With DFT (r2SCAN), we obtain for Al on CdSe(10-10) a specific interface energy γi of 0.56 J/m^2. Calculations on the Bi/GaN(000-1) metal-semiconductor junction with DFT (r2SCAN) yield a specific interface energy γi of 1.35 J/m^2. With DFT (r2SCAN), we obtain for the TaSi2/AlAs(001) metal-semiconductor junction a specific interface energy γi of 1.83 J/m^2. Calculations on the Na/AlP(001) metal-semiconductor junction with DFT (r2SCAN) yield a specific interface energy γi of 0.12 J/m^2. With DFT (r2SCAN), we obtain for Sn on AlN(0001) a specific interface energy γi of 2.01 J/m^2. Calculations on the Nb4N5/H-terminated diamond(001) metal-semiconductor junction with DFT (r2SCAN) yield a specific interface energy γi of 1.60 J/m^2. Calculations on the YRh/AlP(001) metal-semiconductor junction with DFT (r2SCAN) yield a specific interface energy γi of -0.11 J/m^2. Calculations on the VGe2/3C-SiC(001) metal-semiconductor junction with DFT (r2SCAN) yield a specific interface energy γi of 2.16 J/m^2. Calculations on Nb5Si3 on AlN(000-1) with DFT (r2SCAN) yield a specific interface energy γi of 2.73 J/m^2. Calculations on Cu2Sb on AlGaN2(0001) with DFT (r2SCAN) yield a specific interface energy γi of 1.42 J/m^2. Calculations on Tm on 6H-SiC(0001) with DFT (r2SCAN) yield a specific interface energy γi of 0.46 J/m^2. With DFT (r2SCAN), we obtain for the Yb3Ge5/O-terminated diamond(111) metal-semiconductor junction a specific interface energy γi of -4.92 J/m^2. Calculations on the NiSi/Si(111) metal-semiconductor junction, with Ag segregated at the interface with DFT (r2SCAN) yield a specific interface energy γi of 1.30 J/m^2. Calculations on the Sc5Pb3/AlGaSb2(001) metal-semiconductor junction with DFT (r2SCAN) yield a specific interface energy γi of -0.39 J/m^2. With DFT (r2SCAN), we obtain for the NbPtSi/SiGe(001) metal-semiconductor junction a specific interface energy γi of 0.76 J/m^2. Calculations on the Ti3Au/InP(001) metal-semiconductor junction with DFT (r2SCAN) yield a specific interface energy γi of -0.73 J/m^2. Calculations on Ti on ZnTe(001) with DFT (r2SCAN) yield a specific interface energy γi of 0.16 J/m^2. With DFT (r2SCAN), we obtain for the HfN/c-BN(110) metal-semiconductor junction a specific interface energy γi of 3.68 J/m^2. Calculations on the WSi2/InAlP2(001) metal-semiconductor junction with DFT (r2SCAN) yield a specific interface energy γi of 2.02 J/m^2. With DFT (r2SCAN), we obtain for the CuSe2/Si(111) metal-semiconductor junction a specific interface energy γi of -0.15 J/m^2. With DFT (r2SCAN), we obtain for the Cr3Si/Si(110) metal-semiconductor junction, with Er segregated at the interface a specific interface energy γi of 1.00 J/m^2. With DFT (r2SCAN), we obtain for the PdSi/Ge(111) metal-semiconductor junction a specific interface energy γi of 0.61 J/m^2. With DFT (r2SCAN), we obtain for the TaIr3/ZnTe(001) metal-semiconductor junction a specific interface energy γi of 1.25 J/m^2. Calculations on PdZn on 3C-SiC(001) with DFT (r2SCAN) yield a specific interface energy γi of 0.76 J/m^2. With DFT (r2SCAN), we obtain for the TaNi2/Ge(111) metal-semiconductor junction a specific interface energy γi of 0.67 J/m^2. Calculations on the Mo/β-Ga2O3(-201) metal-semiconductor junction with DFT (r2SCAN) yield a specific interface energy γi of 0.55 J/m^2. With DFT (r2SCAN), we obtain for the Mo3Ge/Ga2AsSb(001) metal-semiconductor junction a specific interface energy γi of 1.27 J/m^2. With DFT (r2SCAN), we obtain for Hf2Ga3 on c-BN(110) a specific interface energy γi of 2.89 J/m^2. Calculations on Ta2Ni on H-terminated diamond(001) with DFT (r2SCAN) yield a specific interface energy γi of 3.00 J/m^2. With DFT (r2SCAN), we obtain for TiCu2Al on 3C-SiC(001) a specific interface energy γi of 1.68 J/m^2. With DFT (r2SCAN), we obtain for the Zr2Si/ZnO(0001) metal-semiconductor junction a specific interface energy γi of -6.27 J/m^2. With DFT (r2SCAN), we obtain for CaAu5 on 4H-SiC(000-1) a specific interface energy γi of 1.36 J/m^2.